Computed values

Task: estimate the HISS result for the (100) Cd4HgS4Te surface (Imm2, no. 44) (film 8.5 angstroms in thickness).
Answer: electron affinity (EA) 4.03 eV

Q: What does DFT (LDA) give for a sheet of ordered Sn0.8Ge0.2Se2 (C2/m, no. 12) (layer count 2)?
A: The electron affinity (EA) is 5.64 eV.

Q: What does DFT (PBEsol) give for the (010) MgSn2Sb2 surface (Cmc21, no. 36) (film 8.6 angstroms in thickness)?
A: The electron affinity (EA) is 4.24 eV.

Q: What does DFT (PBEsol) give for the (010) Pb4SnS5 surface (C2/m, no. 12) (film 4.1 angstroms in thickness)?
A: The electron affinity (EA) is 3.18 eV.

Q: What does hybrid DFT (HSE06) give for a sheet of Sn2S3 (P21/m, no. 11) (layer count 2)?
A: The electron affinity (EA) is 4.48 eV.
Experimentally, Sn2S3 (Pnma) has an electron affinity of 3.56 eV (single crystal, 300 K, XPS and IPES).

Task: estimate the N12-SX result for Sb substituting for Te in a sheet of Mo2SSe2Te (12.5% Sb) (remark: doubtful).
Answer: electron affinity (EA) 4.85 eV

Task: estimate the r2SCAN+rVV10+SOC result for a sheet of TiBr2 (C2/m, no. 12) (1 monolayer).
Answer: electron affinity (EA) 4.24 eV

Q: What does EV93 give for the (11-20) YInSe2 surface (R3m, no. 160) (film 8.1 angstroms in thickness)?
A: The electron affinity (EA) is 2.48 eV.

Q: What does r2SCAN+rVV10 give for a sheet of Sc2BiSbTe6 (Pm, no. 6) (1 monolayer) (remark: doubtful)?
A: The electron affinity (EA) is 3.50 eV.

Task: estimate the N12 result for a sheet of ordered InSe0.75S0.25 (Pm, no. 6) (1 monolayer) (remark: doubtful).
Answer: electron affinity (EA) 4.23 eV

Task: estimate the DFT (r2SCAN) result for the (100) CdAs2 surface (P21/c, no. 14) (film 9.6 angstroms in thickness).
Answer: electron affinity (EA) 3.58 eV

Q: What does DFT (PBEsol) give for a (110) film of InP (around 10 Å in thickness)?
A: The electron affinity (EA) is 4.19 eV.